Calculated properties

PBEsol+D3 run on Cd3STeSe (Cm) (remark: doubtful: it includes the strain energy of another functional's geometry) finished: energy of mixing from Cd3STe2 and Cd3SSe2 in the P3m1 structure = 3.924 meV/atom